Calculated properties

a bilayer of WSSe (Se-W-S from the bottom) on WSe2 midway between AbA BaB and AbA CbC stacking (sites lettered from the bottom, anions in capitals, strained to a common lattice) was studied in HSE06-D3(BJ) on r2SCAN+rVV10 geometries (remark: not checked against measurements; sensitive to the layer spacing, which this method didn't relax), where its energy measured from that of the AbA BaB registry equals 43.64 meV per unit cell.
Within r2SCAN+SOC + Boltzmann transport with a constant mean free path, BaGe3 [P63/mmc] (r2SCAN structure) (remark: the same calculation in r2SCAN missed its lab check; so anisotropic that a polycrystal's value can lie far from the mean) is found to have a Hall carrier density at 295 K from the absolute value of the average Hall coefficient of 0.590 ×10²² cm⁻³ and a μ<sub>H</sub>(295 K) per nm of mean free path of 5.95 cm2/V·s.